vacancy-ordered double perovskite Cs2SnCl6 in Fm-3m (+1.5% biaxial strain in the (001) plane) was studied in DFT (r2SCAN), where its ρ$_{calc}$ equals 3.416 g cm⁻³, its average nearest-neighbour interatomic distance equals 2.732 Å, its shortest Cl–neighbor distance in the first coordination shell equals 2.449 Å, its longest Cl–neighbour distance in the first coordination sphere equals 2.458 Å and its out-of-plane strain ε$_{⊥}$ for the (001) orientation equals -1.435 %. Within DFT (PBE), Ag3IBr2 in P-3m1 is found to have a ρ$_{calc}$ of 6.412 g cm⁻³, an average nearest-neighbour interatomic distance of 2.960 Å, a unit cell dimension a of 4.225 Å, a cell parameter along the c axis of 10.22 Å and an average I-site bond length (6 nearest neighbors) of 3.029 Å.